Simulation summary

When a neutral Ta vacancy (next to 4 Mo and 10 Ta) in Ta3Mo (P4/nmm) (32-atom cell) is calculated with HISS, the density of states within about 0.4 eV of the Fermi level is 0.894 states/eV per atom.